Calculated properties

Sr4Bi6O19 [I23], Li in an interstitial position; r2SCAN (remark: may include the filling of a band); binding energy of one added Li atom: 2.72 eV; voltage for one added Li atom: 2.72 V
beta-NaFeO2-type magnesium silicon nitride, Li in an interstitial position; r2SCAN (remark: may include the filling of a band); binding energy of one added Li atom: -4.11 eV; voltage for one added Li atom: -4.11 V
Hf4N3 [R3m], Li in an interstitial position; r2SCAN; binding energy of one added Li atom: -2.75 eV; voltage for one added Li atom: -2.75 V; volume that one added Li atom takes up: 9.7 Å³; change of the cell's net moment with one Li atom added: -2.72 μB
Sc5S7 [C2/m], Li in an interstitial position; r2SCAN; binding energy of one added Li atom: 0.43 eV; voltage for one added Li atom: 0.43 V; volume that one added Li atom takes up: 6.5 Å³; change of the cell's net moment with one Li atom added: 0.00 μB
IrO3 [R-3c], interstitial Li; PBEsol; binding energy of one added Li atom: 3.47 eV; voltage for one added Li atom: 3.47 V; volume that one added Li atom takes up: 8.4 Å³; change of the cell's net moment with one Li atom added: 0.00 μB
Ca2SnO4 (dicalcium stannate) [Pbam], Li in an interstitial position; r2SCAN (remark: may include the filling of a band); binding energy of one added Li atom: -1.18 eV; voltage for one added Li atom: -1.18 V
NdNi6Ge4 [P-6m2], Li in an interstitial position; r2SCAN (remark: 4f moments left out); binding energy of one added Li atom: -1.91 eV; voltage for one added Li atom: -1.91 V; volume that one added Li atom takes up: 9.5 Å³; change of the cell's net moment with one Li atom added: 0.00 μB
Sc2O3 (scandium sesquioxide) [R-3c], Li in an interstitial position; r2SCAN (remark: may include the filling of a band); binding energy of one added Li atom: -1.23 eV; voltage for one added Li atom: -1.23 V
In3AlN4 [Cm], interstitial Li; r2SCAN (remark: may include the filling of a band); binding energy of one added Li atom: -0.19 eV; voltage for one added Li atom: -0.19 V